Computed values

When a Si atom (bonded to 3 Si at 2.34 to 2.40 Å; 2.1 Å from the defect's centre; 1.2 Å into the Si from the interface) at an O vacancy with added H (charge 0; spin moment 1 μB; 0.3 Å into the amorphous Si4O5N2 from the interface) in a stack of Si(001)–Si₄O₅N₂ interface is calculated with HSE06 (remark: one small model of the interface), the ground-state Si partial charge from intrinsic atomic orbitals is -0.06 e. When a Si atom (bonded to 4 O at 1.59 to 1.71 Å; 2.3 Å from the defect's centre; 1.5 Å into the amorphous SiO2 from the interface) at interstitial H (charge +1; 3.3 Å into the amorphous SiO2 from the interface) in a stack of monoclinic HfO₂(001)/amorphous SiO₂ stack is calculated with HSE06 (remark: one small model of the interface), the ground-state Si partial charge from intrinsic atomic orbitals is 1.81 e. When a Si atom (bonded to 1 Cl at 2.08 Å, 2 Ge at 2.34 Å and 1 Si at 2.46 Å; bonded to the added Cl; 0.8 Å into the Si0.75Ge0.25 from the Si0.75Ge0.25/SiO2 interface at the channel's lower face) at a Si dangling bond (backed by two Ge and one Si) with added Cl (charge 0; 0.1 Å into the Si0.75Ge0.25 from the Si0.75Ge0.25/SiO2 interface at the channel's lower face) in a stack of HfO₂/SiO₂ on (001) Si₀.₇₅Ge₀.₂₅ coherently strained to silicon is calculated with HSE06 (remark: one small model of the interface; the alloy is an ordered stand-in), the ground-state Si partial charge from intrinsic atomic orbitals is 0.29 e. When a Si atom (bonded to 1 F at 1.57 Å, 1 O at 1.66 Å and 2 N at 1.69 to 1.74 Å; bonded to the added F; 3.4 Å into the amorphous Si2N2O from the interface) at a Si dangling bond (backed by two N and one O) with added F (charge 0; 3.2 Å into the amorphous Si2N2O from the interface) in a stack of Si(001)–Si₂N₂O interface is calculated with HSE06 (remark: one small model of the interface), the ground-state Si partial charge from intrinsic atomic orbitals is 1.72 e. We ran HSE06 on a Si atom (bonded to 1 O at 1.70 Å, 1 Si at 2.42 Å and 1 Ge at 2.47 Å; 0.0 Å from the defect's centre; at the Si0.5Ge0.5/SiO2 interface at the channel's lower face) at a Si dangling bond (backed by one Ge, one O and one Si) (charge -1; at the Si0.5Ge0.5/SiO2 interface at the channel's lower face) in a stack of HfO₂/SiO₂ on (001) Si₀.₅Ge₀.₅ coherently strained to silicon (remark: one small model of the interface; the alloy is an ordered stand-in) and found that its ground-state Si partial charge from intrinsic atomic orbitals is 0.24 e. When a Si atom (bonded to 1 O at 1.68 Å and 2 Si at 2.41 Å; 2.2 Å from the defect's centre; 0.2 Å into the Si from the interface) at an O vacancy with added 2 H (charge +2; 1.4 Å into the amorphous HfO2 from the interface) in a stack of Si(001)–HfO₂ interface is calculated with HSE06 (remark: one small model of the interface; the passivant doesn't stay bonded at the defect), the ground-state Si partial charge from intrinsic atomic orbitals is 0.56 e. When a Si atom (bonded to 2 O at 1.65 to 1.68 Å with an angle of 101°; 2.9 Å from the defect's centre; 2.0 Å into the amorphous SiO2 from the Si/SiO2 interface at the channel's lower face) at an O vacancy (charge 0; 2.5 Å into the amorphous SiO2 from the Si/SiO2 interface at the channel's lower face) in a stack of HfO₂/SiO₂ gate stack on Si(001) is calculated with HSE06 (remark: one small model of the interface; atoms move off their sites), the ground-state Si partial charge from intrinsic atomic orbitals is 0.96 e. When a Si atom (bonded to 1 H at 1.48 Å and 3 Si at 2.32 to 2.33 Å; bonded to the added H; 2.0 Å into the Si from the interface) at a Si vacancy with added 2 H (charge 0; 3.4 Å into the Si from the interface) in a stack of SiO2 on Si(001) (model 3) is calculated with HSE06 (remark: one small model of the interface), the ground-state Si partial charge from intrinsic atomic orbitals is -0.01 e.